Computed values

When trigonal TiCu2F8 in P-3m1, no. 164 is calculated with mBEEF, the largest spin moment on one atom is 0.825 μB.
When Zn7Se2Te5 in Cm is calculated with GGA-PBEsol, the theoretical widest gap near the Fermi level is 0.559 eV and the theoretical gap between filled and empty levels is 0.559 eV.
When D022 TaPd3 is calculated with SOGGA, the density of states within about 0.4 eV of the Fermi level is 0.393 states/eV per atom.
We ran GGA-PBEsol on cubic Sc2Rh6B in Fm-3m, no. 225 and found that its bulk modulus is 221 GPa.